DFT results

α-cristobalite SiO2(101) with 4.9 Q³ silanols/nm², adsorbed product of the step O-Hf(MeCp)2(OMe)* → O-HfH(MeCp)2* + H2C=O (earlier: Hf(MeCp)2Me(OMe) binds at O-H and loses Me as CH4), 0.61 nm⁻² coverage; r2SCAN on r2SCAN+rVV10 geometries (remark: the product may have lower forms); shift of the vacuum level by the adsorbate (relative to the adsorbate-free surface) -0.80 eV
hydroxylated α-Al2O3(0001), with 15.3 bridging OH per nm², adsorbed product of the step O-AlMe2* + O3 → O-AlMe(OOOMe)* (earlier: AlMe3 monomer binds at O-H and loses Me as CH4), coverage 0.73 per nm²; r2SCAN on r2SCAN+rVV10 geometries (remark: the product may have lower forms); shift of the vacuum level by the adsorbate (relative to the adsorbate-free surface) 0.88 eV
a-Si3N4 with 4.3 NH2 sites and 4.3 NH sites per nm² of surface, reacted CF3COOH (split into C2F3O2 (on Si) and H (on N)), 0.86 nm⁻² coverage; r2SCAN on r2SCAN+rVV10 geometries (remark: one small patch, and a learned potential made the glass; the surface is metastable, as it has a lower form; other products may be lower); shift of the vacuum level by the adsorbate (relative to the adsorbate-free surface) 0.69 eV
monoclinic HfO2(-111) hydroxylated to 2.3 bridged and 2.3 terminal OH groups/nm², reacted EtCOOH (split into C3H5O2 (on Hf) and H (on O)), 0.76 nm⁻² coverage; r2SCAN on r2SCAN+rVV10 geometries (remark: other products may be lower); shift of the vacuum level by the adsorbate (relative to the adsorbate-free surface) -0.57 eV
bare Si(100), with buckled dimers (p(2×2)), intact adsorbed TaF5, coverage 0.85 per nm²; r2SCAN on r2SCAN+rVV10 geometries (remark: partly dissociated, with a bond stretched by over 18%); shift of the vacuum level by the adsorbate (relative to the adsorbate-free surface) 0.13 eV
bare amorphous InGaZnO4 substrate, intact adsorbed N2H4, 0.86 nm⁻² coverage; r2SCAN on r2SCAN+rVV10 geometries (remark: one small patch, and a learned potential made the glass); shift of the vacuum level by the adsorbate (relative to the adsorbate-free surface) -1.36 eV